Simulation summary

formula, symmetry, case, functional, remark, result, experimental value
Mo₂WTaS₈, Cm, "freestanding sheet, layer count 1", r2SCAN+rVV10, -, density of states within about 0.2 eV of the Fermi level 0.239 states/eV per atom, -
GaBAl₂As₂Sb₂, Cm, "(010) surface, d_slab = 10.0 Å", DFT (LDA), doubtful: it includes the strain energy of another functional's geometry, surface energy 0.73 J/m², -
W2MoSi6, I4/mmm, "(110) surface, 9.1 Å film", DFT (r2SCAN), -, calculated band gap 0.00 eV, -
Mg3Sc, Imm2, -, MACE-MPA-0 (machine-learned potential), -, formation energy 0.01 eV per atom, -
rocksalt titanium(IV) carbide, Fm-3m, "(001) surface, d_slab = 17.2 Å", DFT (LDA), -, calculated band gap 0.00 eV, -
Ba₂TiO₄ (dibarium titanate), I4/mmm, "(001) surface, d_slab = 13.5 Å", DFT-PBEsol, doubtful: it includes the strain energy of another functional's geometry, surface energy 0.43 J/m², -
CoMgO₂, Pmn2₁, "(100) surface, d_slab = 4.9 Å", rigid-ion Morse (force field), not the ground state, surface energy 1.24 J/m², -
cotunnite strontium difluoride, -, "(010) surface, d_slab = 3.8 Å", DFT-PBE, -, ionization potential 8.39 eV, "SrF2 (Fm-3m): ionisation energy 10.96 eV (printed as work function, Fermi energy plus half the gap)"
RuPd2NiGe2, P-4m2, -, DFT (r2SCAN), doubtful: it includes the strain energy of another functional's geometry, formation energy -0.29 eV per atom, -
Zn₂SeTe, P3m1, "neutral Te vacancy defect (Vac_Te), 36-atom simulation cell, with respect to the elemental phases", MACE-MPA-0 (machine-learned potential), -, formation energy 2.95 eV, -
2H-gallium monosulfide, -, "freestanding sheet, N = 3 layers", revPBE+D3, -, electron affinity 3.68 eV, -
WSSe, -, "neutral S vacancy defect (Vac_S) in a sheet, simulation box of 36 atoms", AM05, doubtful, electron affinity 4.43 eV, -